Calculated properties

When tetragonal CuSnP2 (copper tin phosphide) (I-42d) is calculated with PET-MAD-S 1.6 (machine-learned potential), the stiffness matrix element C44 is 26.74 GPa and the Poisson's ratio (Hill) is 0.380.
When AuGaSiSe4 (I-4) is calculated with DFT-r2SCAN, the formation energy from the elements is -0.44 eV atom⁻¹.